First-principles data

tetragonal MoCu3S4 (P-42m) by r2SCAN => density of states within about 0.4 eV of the Fermi level 0.395 states/eV per atom, energy relative to the P-43m order 57.03 meV/atom
trigonal MoSn3Te8 (P3m1) by r2SCAN+rVV10 (remark: doubtful: it relaxed to a cell whose proportions differ from the given one's by over 8%) => density of states within about 0.4 eV of the Fermi level 0.574 states/eV per atom, spin polarisation near the Fermi level -0.05 %, largest spin moment on one atom 0.267 μB
trigonal Ba3Nb2SnO9 (P-3m1), +2% biaxial strain parallel to (10-10) by PBEsol => density of states within about 0.4 eV of the Fermi level 0.289 states/eV per atom, energy relative to the unstrained cell 9.674 meV/atom, mean in-plane stress, positive in tension 5.780 GPa
trigonal TiNb3S4Se4 (P3m1) by r2SCAN+D3(BJ) (remark: doubtful: two programs disagree under rVV10) => density of states within about 0.4 eV of the Fermi level 0.369 states/eV per atom, largest spin moment on one atom 0.532 μB
HfMnRhFe (F-43m) by mBEEF => density of states within about 0.4 eV of the Fermi level 0.823 states/eV per atom, spin polarisation near the Fermi level -5.79 %, largest spin moment on one atom 3.716 μB
tetragonal VOF (P41212) by OFR2 => density of states within about 0.4 eV of the Fermi level 0.528 states/eV per atom, spin polarisation near the Fermi level 100 %, largest spin moment on one atom 1.916 μB
Ba3Ni2O6 (I4/mmm) by r2SCAN => density of states within about 0.4 eV of the Fermi level 0.541 states/eV per atom, spin polarisation near the Fermi level 26.71 %, largest spin moment on one atom 0.962 μB
monoclinic Pt7Ag4 (C2/m) by OFR2 => density of states within about 0.4 eV of the Fermi level 0.765 states/eV per atom